orthorhombic vanadium(IV) oxybromide [Immm, orthorhombic], sheet, thickness of 2 layers by rVV10 -> computed bandgap 0.0 eV
orthorhombic Fe4Co3Ni [Pmmm, orthorhombic], neutral point defect Ni(Fe) (next to 4 Co and 4 Ni), 32 atoms per supercell by PBEsol -> mean outward NN displacement Δr around the defect 0.058 Å, max. displacement of host atoms 0.088 Å
cotunnite (PbCl2) [Pnma], Ga substituting for Pb, 1 in 8 by r2SCAN -> unit-cell parameter a 7.775 Å, lattice parameter b 4.476 Å, cell length c 9.173 Å, average bond length at the dopant site (7 nearest neighbors) 2.914 Å, relative change in volume per atom -0.370 %
orthorhombic Zr2FeZn [Cmmm, orthorhombic] by PBEsol -> N(E) within ~0.4 eV of EF 0.739 states/eV per atom, spin polarisation in the vicinity of the Fermi level 15.02 %, largest atomic spin magnetic moment 0.806 μB
tetragonal Ti2WAl(110) surface [P4/mmm, tetragonal], t_film = 9.1 Å by HSE06 -> work function Φ 4.7 eV
hexagonal Ru7B3 [P6_3mc, hexagonal], point defect Cd(Ru) (site 1 of 3), site fraction 1/28 by PBEsol -> substitution energy 1.6 eV
monoclinic lithium metaplumbate(010) surface [C2/c, monoclinic], t_film = 4.6 Å by PBEsol -> specific surface energy 1.5 J/m²
cubic Fe11Si5 [Pm-3m, cubic] by HSE06 -> N(E) within ~0.4 eV of EF 0.406 states/eV per atom, spin polarisation in the vicinity of the Fermi level -46.51 %, largest atomic spin magnetic moment 3.081 μB
rhombohedral SrLa2RuO6 [R-3, rhombohedral], point defect N(O), site fraction 1/24 by r2SCAN -> total spin moment per cell 9 μB, largest atomic spin magnetic moment 1.501 μB
cubic CoFe(110) surface [Pm-3m, cubic], t_film = 7.9 Å by TM -> N(E) within ~0.2 eV of EF 0.573 states/eV per atom, spin polarisation in the vicinity of the Fermi level -49.13 %, largest atomic spin magnetic moment 2.882 μB
rhombohedral TiMoC [R3m, rhombohedral], point defect N(C) (site 2 of 2), site fraction 1/8 by MS-B86bl -> substitution energy -0.9 eV
tetragonal Y2IrPd3Ga4 [P-4m2, tetragonal], point defect Ag(Ir), site fraction 1/4 by PBEsol -> N(E) within ~0.4 eV of EF 0.549 states/eV per atom